First-principles data

Task: estimate the HSE06 on r2SCAN geometries result for an In atom (bonded to 5 O; 3.70 Å from the defect) at an O vacancy (charge +2; the missing O was bonded to 1 In and 2 Zn; nearest metals In at 2.2 Å, Zn at 2.4 Å, Zn at 2.5 Å, Ga at 2.7 Å and Ga at 2.8 Å) in amorphous InGaZnO4 (remark: such values missed their lab check, which had only other elements; a learned potential made the glass).
Answer: ¹¹⁵In quadrupolar coupling constant C_Q 211 MHz